Simulation summary

Cu2Au intermetallic (I4/mmm, tetragonal); DFT-r2SCAN; E_f: 0.0 eV/atom